DFT results

## rhombohedral CaPb4Te5 [R-3m]
TM results
directionally averaged hole effective mass (harmonic mean): 0.173 m_e

## triclinic C10H15N3O8 [P1]
vdW-DF2 results
remark: doubtful
directionally averaged hole effective mass (harmonic mean): 5.650 m_e